We ran r²SCAN on PtSiTi [P-62m, hexagonal] and found that its energy per atom referenced to the F-43m structure is 33.62 meV per atom. We ran HSE06 on AuGaZr [P63/mmc, hexagonal] (remark: doubtful: it includes the strain energy of another functional's geometry) and found that its energy per atom referenced to the F-43m structure is -5.44 meV per atom. When GeHfPt [P-62m, hexagonal] is calculated with HSE06 (remark: doubtful: it includes the strain energy of another functional's geometry), the energy per atom referenced to the F-43m structure is 132.3 meV per atom. When AuInZr [P63/mmc, hexagonal] is calculated with optB88-vdW (remark: doubtful: it includes the strain energy of another functional's geometry), the energy per atom referenced to the F-43m structure is 52.64 meV per atom. When CuInSn [P42/mmc] is calculated with LDA (remark: doubtful: it includes the strain energy of another functional's geometry), the energy per atom referenced to the F-43m structure is -0.86 meV per atom. We ran HSE06 on CuMgP [P4/nmm, tetragonal] (remark: doubtful: it includes the strain energy of another functional's geometry) and found that its energy per atom referenced to the F-43m structure is -21.07 meV per atom. We ran r²SCAN on AlCuGa [I4mm, tetragonal] (remark: doubtful: two programs disagree under PBEsol) and found that its energy per atom referenced to the F-43m structure is 146.6 meV per atom. When AuHfIn [Cmcm, orthorhombic] is calculated with optB86b-vdW (remark: doubtful: it includes the strain energy of another functional's geometry), the energy per atom referenced to the F-43m structure is 46.36 meV per atom.